{"compound": "monoclinic lithium nitrate", "space_group": "C2/c", "system": "Cl_O center, on 1 of 18 sublattice sites", "method": "r2SCAN meta-GGA", "a-axis lattice constant [Å]": 8.197, "b [Å]": 4.857, "lattice constant c [Å]": 5.793, "average distance from the dopant site to its nearest neighbor [Å]": 2.177, "volumetric strain based on volume per atom [%]": 9.936}
{"compound": "hexagonal BaLiP(11-20) slab", "space_group": "P-6m2", "system": "13.1 Å thin film", "method": "MACE-MPA-0 (machine-learned potential)", "specific surface energy [J/m²]": 0.67}
{"compound": "tetragonal NbTi2CN2", "space_group": "I4/mmm", "method": "DFT (PBEsol)", "calculated band gap Eg [eV]": 0.00}
{"compound": "orthorhombic VYO3", "system": "Br_O center (4-fold site), on 1 of 24 sublattice sites", "method": "r²SCANh", "calculated HOMO-LUMO gap [eV]": 0.518, "net spin magnetization integrated over the cell [μ_B]": 17, "max. atomic spin moment ms [μ_B]": 1.847}
{"compound": "tetragonal Pd6YCa", "space_group": "P4/mmm", "system": "V_Pd^× center (next to 2 Ca, 8 Pd and 2 Y), supercell size: 32 atoms", "method": "HSE06 hybrid DFT", "electronic density of states near the Fermi level (within about 0.4 eV) [states/eV per atom]": 0.328}
{"compound": "monoclinic In4Cu", "space_group": "C2/m", "system": "N_i^× center, supercell size: 30 atoms", "method": "r²SCAN+rVV10", "electronic density of states near the Fermi level (within about 0.4 eV) [states/eV per atom]": 0.362}
{"compound": "trigonal BiIn5Ag2Ni2(11-20) slab", "space_group": "P3m1", "system": "9.0 Å thin film", "method": "r²SCAN+rVV10", "electronic density of states near the Fermi level (within about 0.2 eV) [states/eV per atom]": 0.436}
{"compound": "monoclinic CoMo2W2(010) slab", "space_group": "Cm", "system": "6.3 Å thin film", "method": "r2SCAN meta-GGA", "electronic density of states near the Fermi level (within about 0.2 eV) [states/eV per atom]": 0.784, "spin polarization around the Fermi energy [%]": 7.37, "max. atomic spin moment ms [μ_B]": 1.788}
{"compound": "rhombohedral NiPd2Ge4(11-20) slab", "space_group": "R-3m", "system": "5.8 Å thin film", "method": "HSE12s", "calculated band gap Eg [eV]": 0.00}
{"compound": "BaPtAl6", "space_group": "P4/mmm", "method": "DFT (PBEsol)", "V/N [Å3/atom]": 20.4}
{"compound": "Ir4Zn5", "space_group": "I4/mmm", "system": "(110) surface, 22.5 Å film", "method": "DFT (PBEsol)", "workfunction [eV]": 5.21}
{"compound": "cubic Ta2NaKO6", "space_group": "Fm-3m", "system": "Pb_Na center, on 1 of 4 sublattice sites", "method": "r2SCAN meta-GGA", "remark": "doubtful", "energy of substitution [eV]": 2.50}
{"compound": "tetragonal AgPt9V2", "space_group": "P4/mmm", "system": "Ni_Pt center (site 1 of 4), on 1 of 18 sublattice sites", "method": "r2SCAN meta-GGA", "electronic density of states near the Fermi level (within about 0.4 eV) [states/eV per atom]": 0.867, "spin polarization around the Fermi energy [%]": 19.06, "max. atomic spin moment ms [μ_B]": 1.335}
{"compound": "Sr2CuGaO3S", "space_group": "P4/nmm", "system": "(100) surface, 5.8 Å film", "method": "LDA+U", "remark": "doubtful: it includes the strain energy of another functional's geometry", "specific surface energy [J/m²]": 1.26}
{"compound": "rhombohedral cesium hexafluoroaurate(11-20) slab", "space_group": "R-3", "system": "8.0 Å thin film", "method": "DFT (PBEsol)", "specific surface energy [J/m²]": 0.07}
{"compound": "Mg3CdZn2O6", "space_group": "C222", "system": "neutral Mg vacancy (site 1 of 2), 48-atom cell, from the pure elements", "method": "r²SCAN+D3(BJ)-ATM", "remark": "doubtful: it includes the strain energy of another functional's geometry", "formation enthalpy [eV]": 9.02}
{"compound": "CsCl-type InRh", "system": "Pb_Rh center, on 1 of 16 sublattice sites", "method": "BEEF-vdW", "electronic density of states near the Fermi level (within about 0.4 eV) [states/eV per atom]": 0.522}
{"compound": "YAgSe2", "space_group": "P-3m1", "system": "(11-20) surface, 4.0 Å film", "method": "MACE-MPA-0+D3(BJ) (machine-learned potential)", "specific surface energy [J/m²]": 0.68}
{"compound": "tetragonal MnRb3H5", "space_group": "I4/mcm", "system": "Co_Mn center, on 1 of 4 sublattice sites", "method": "DFT (PBEsol)", "remark": "not the ground state", "net spin magnetization integrated over the cell [μ_B]": 18, "max. atomic spin moment ms [μ_B]": 3.450}
{"compound": "monoclinic BiScSe3", "space_group": "P21/m", "method": "HSE06 hybrid DFT", "V/N [Å3/atom]": 28.7}
{"compound": "VCo3", "space_group": "Pm-3m", "system": "Pd substituting for Co, 1 in 24", "method": "HSE06 hybrid DFT", "energy of substitution [eV]": -0.02}
{"compound": "rhombohedral Pt3Te8", "space_group": "R-3", "method": "MACE-MPA-0 (machine-learned potential)", "remark": "without LO-TO splitting", "maximum zone-center phonon frequency (no LO-TO splitting) [1/cm]": 139}
{"compound": "Au6In2Bi3Sb", "space_group": "Pm", "method": "PET-OMat-S (machine-learned potential)", "E_f [eV per atom]": -0.12}
{"compound": "tetragonal CuPt6Sb", "space_group": "P4/mmm", "system": "Zn_Pt center (next to 4 Cu and 8 Pt), on 1 of 24 sublattice sites", "method": "r2SCAN meta-GGA", "electronic density of states near the Fermi level (within about 0.4 eV) [states/eV per atom]": 0.647}